gas-phase silylation TS for Ta(CH3)3Cl2 + Si2H6 → Ta(SiH3)(CH3)3Cl + SiH3Cl, via the spin-singlet route
functional: ωB97X-D3(BJ)
Ta···Cl separation in the bond undergoing cleavage: 2.63 angstrom
Mayer bond order of the scissile tantalum–chlorine bond: 0.47
r_Si–Si (bond being broken): 2.54 angstrom
Mayer bond order for the silicon–silicon bond being cleaved: 0.59
forming Ta–Si bond length: 2.78 angstrom
Mayer bond order of the forming Ta-Si bond: 0.47

bare amorphous InGaZnO4, Si atom (bonded to 3 H and N, and to O of the surface) of intact adsorbed trisilylamine, coverage 0.86 per nm²
functional: r2SCAN+rVV10
remark: one small patch, and a learned potential made the glass; at best metastable, as a reacted form is lower
min. Si-H bond distance: 1.49 angstrom
distance from Si to its farthest bonded H neighbor: 1.58 angstrom
Si-N bond distance: 1.99 angstrom
interatomic distance of the Si-O bond (adsorbate to substrate): 1.79 angstrom
height relative to the topmost heavy atom of the surface before adsorption: 0.5 angstrom

HfF4(100), reaction Hf(SCH3)* + F* + CH3SH(g) → Hf(SCH3)2* + HF(g) at a top Hf atom (originally bonded to 6 F), 1.52 nm² cell
functional: RPBE//r2SCAN+rVV10
remark: not checked against measurements; a state may be metastable
ΔE of ligand uptake: 1.12 eV

SiOCH, modeled as methylated amorphous SiO2 with 2.8 Si-CH3 and 1.4 OH per nm², reaction [CHO2]* + Ru(EtCp)2 → EtCp* + [CHO2]Ru(EtCp) (Ru(EtCp)2 = bis(ethylcyclopentadienyl)ruthenium) at a full inhibitor layer of HCOOH (bound by HCOOH + OH* → CHO2* + H2O; 1.4 per nm²), less one molecule per cell,, cell footprint 1.45 nm², gas pressure set to 10 Pa
functional: transition-state theory on ωB97M-V//r2SCAN+rVV10
remark: not checked against measurements; from a constrained structure, not a true saddle; one patch of a glass that a learned potential made; the slab may have a lower form; with estimated vibrations
log10 of the forward rate constant from the adsorbed state (s⁻¹) at 250 °C: -22.3

Si(100)-(2×1), with one H on each dimer atom, reaction MoCp2H2 → MoH(C5H5)2* + H* (opening one of the surface's Si-Si bonds; MoCp2H2 = bis(cyclopentadienyl)dihydridomolybdenum), 1.18 nm² cell
functional: optB88-vdW//r2SCAN+rVV10
remark: r2SCAN+rVV10 missed its lab check on barriers
barrier height measured from the adsorbed state: 1.51 eV
saddle-point energy relative to the isolated reactants: 0.85 eV

dissociation of adsorbed CH3C(C)CH into adsorbed CH3C(C)C and H on Rh(111)
functional: non-spin-polarized r2SCAN+rVV10//rev-vdW-DF2 in VASP
remark: the same calculation in rev-vdW-DF2 missed its lab check; these minima needn't be the lowest
forward activation energy from the local minimum immediately preceding the transition state: 0.715 eV
E_TS − E(local minimum just after the TS): 0.611 eV

AlAs (F-43m), coherent twin boundary on (111), a rotation twin, under 2% tensile biaxial strain in the plane
functional: PBEsol on r2SCAN geometries
remark: not checked against measurements
planar fault energy: 12.1 mJ/m²

ZrCl4 on the clean rutile SnO2(110) surface, coverage 0.78 per nm², reacted: split into ZrCl3 (on O and Sn) and Cl (on Sn), 1 Zr-Cl bond opened
functional: ωB97M-V//r2SCAN+rVV10
remark: not checked against measurements; depends on the slab's thickness; other products may be lower
reactive adsorption energy relative to the gas-phase molecule (negative = exothermic): -4.53 eV

normal Si-Si bond near the interface between Si(001) and SiO2, 1.6 Å on the Si side of interface 2, site with 1 O and 3 Si bonded neighbours
functional: r²SCAN
remark: one site in one model; shallow levels aren't counted
stable defect charge state q from VBM to CBM of Si: 0.00 e

the aqueous cleavage of the Ge-H bond of GeH2(GeH3)-H (a cluster model of germanium) by F⁻, 3 further explicit waters, etchant at 1 mol/L, direct path with no adduct
functional: ωB97M-V/SMD//B3LYP-D4
remark: this method missed its lab check; the change with temperature is unreliable; ωB97M-V's barriers for Ge and SiGe are far above those from measured etch rates
ΔG‡(80 °C, largest rise from reactants or any earlier minimum): 185.8 kJ mol⁻¹
lg(k/s⁻¹) per bond from Eyring theory at 80 °C and c(etchant) = 1 mol/L: -14.6

amorphous HfO2, reaction Hf-O + CH3OH → Hf-OCH3 + H-O of one molecule with one Hf-O bond, at one 2.25 Å bond picked for a low product, with the attacked Hf bonded to 6 O, and the leaving O to 3 Hf at angles of 106° and 140° to the bond
functional: r2SCAN+rVV10
remark: this method missed its lab check on reaction energies; a learned potential made the glass; other bonds change too; the search is unsure in glasses with a metal; the molecule splits at another bond first; the attacked bond doesn't fully break
change in Gibbs free energy on reaction at 1 bar per gaseous species and 25 °C: 0.33 eV
change in Gibbs free energy on reaction at 1 bar per gaseous species and 400 °C: 1.10 eV
change in Gibbs free energy on reaction at 1 bar per gaseous species and 900 °C: 2.06 eV

theta-CuAl2 (I4/mcm), Mn on Al's site
functional: GGA-PBEsol
remark: not checked against measurements
P_min, lowest principal value of the elastic dipole tensor P_ij (P > 0 for expansion): -4.3 eV
middle principal value of the elastic dipole tensor P_ij (positive = expands the crystal): -2.9 eV
largest eigenvalue of the defect force-dipole tensor (positive when the defect expands the lattice): -0.7 eV

zinc(II) oxide, Zn vacancy complexed with a N atom occupying an O lattice site (VZn–NO), charge +1, spin 1, about C1 symmetry, nucleus: O with 4 Zn at 1.93 to 2.00 Å, 3.18 Å from the atom with the most spin
functional: DD-PBE0 on HSE06 geometries
isotropic part of the ¹⁷O hyperfine tensor: -3.91 MHz
anisotropic ¹⁷O hyperfine coupling constant b (A∥ = a + 2b): -1.47 MHz
¹⁷O quadrupole coupling constant: -0.61 MHz
local spin population from Voronoi analysis: 0.016 electrons

reaction Ni(CH2CHCH2)(Cp)* → Ni(cyclo[CCHCHCHCH])(CH2CHCH2)* + H* on Si-terminated NiSi2(111) precovered with 5.2 I per nm², lateral cell area: 1.15 nm²
functional: RPBE//rev-vdW-DF2
remark: the surface itself rearranges; DFT didn't follow the whole path; the reactant is unbound in this method, so this means little
forward barrier E_a,fwd, referenced to the adsorbed reactant: 3.27 eV

electron-impact fragmentation of SeBr(NH2) gas into the positive ion SeBr⁺ and the negative ion NH2⁻
functional: PBE0-D3(BJ)//ωB97X-D3(BJ)
remark: not checked against measurements
thermochemical threshold E_th(0 K): 11.03 eV

polar Pca2₁ HfO2 containing Ca on 3.12% of cation sites together with compensating O-site vacancies on 1.56% of O sites, film constrained in plane to the (111) net of the polar phase, biaxially strained by -2%, own lowest-energy orientation, alloy modeled by one Hf31CaO63 SQS
functional: HSE06 on r2SCAN+rVV10 geometries
remark: not checked against measurements
energy relative to the polar o-phase (Pca2_1) film: 0.0 meV per formula unit